crystal; case; functional; remark; result
vacuum-separated HfO2 (010) slab containing 6 cation planes and constructed from the non-centrosymmetric orthorhombic structure (space group Pca2_1); polar axis along c, 2 HCl adsorbed on each surface per 26 Å² cell; HSE06 on r2SCAN+rVV10 geometries; "not checked against measurements; the bare film is only metastable"; reaction energy per HCl taken up by the bare film (negative if exothermic) -1.698 eV
Pbcn ZrO2 (100) slab in vacuum (6 cation layers); Miller indices refer to a 5.0 × 5.6 × 5.2 Å cell, 1 O per 29 Å² cell on each surface replaced by 2 F each; r2SCAN+rVV10; "not checked against measurements; the Pbcn crystal isn't quite a minimum; the bare film is only metastable"; "substitution energy per O replaced with 2 F, relative to the clean slab, with HF as reactant and H2O as by-product (negative if exothermic) -3.170 eV; ionisation energy minus that of the adsorbate-free film (taken from the bulk valence band edge, mean of both sides) 1.14 eV"
vacuum-separated Hf0.5Zr0.5O2 (001) slab containing 6 cation planes and constructed from the non-centrosymmetric orthorhombic structure (space group Pca2_1); c is the polar axis, cation planes alternate between Hf and Zr, per 1×2 cell of 53 Å²: 1 × F⁻ addition on the positive surface, 1 × O-to-F exchange on the negative surface; LDA on r2SCAN+rVV10 geometries; "not checked against measurements; includes the effect of the field from its faces' net charge; rough, as the bare film leaves this phase"; total-energy change from the pristine slab per charge pair introduced at the surfaces, with HF as reactant and H2O as product (negative = exothermic) -1.053 eV